First-principles data

formula & symmetry & case & theory & remark & surface energy [J/m²] \\
\hline
LaZnPO & P4/nmm & (101) surface, 3.6 Å film & AM05 & doubtful: it includes the strain energy of another functional's geometry & 0.8 \\